Within SevenNet-0 (machine-learned potential), Ta$_2$CuCS$_2$ (#156) is found to have a bulk modulus of 149 GPa. TiWV2C4 (C2/m) was studied in PET-OMat-S (machine-learned potential), where its bulk modulus equals 276 GPa. CsGeSbI$_6$ (#149) was studied in DFT-HSE06, where its bulk modulus equals 9 GPa. Within DFT-HSE06, Mo$_4$Ir (#87) is found to have a bulk modulus of 301 GPa.